Calculated properties

Task: estimate the DFT-r2SCAN result for Cl at the fcc Rh Σ9 (114)[1-10] symmetric tilt GB (1 solute atom per 1.23 nm²) (remark: not checked against measurements; the host has moments that may be an artifact; the fracture surfaces are metastable).
Answer: E_seg^FS (substitutional site in bulk Rh → as-cleaved surface site, negative = bound) -4.07 eV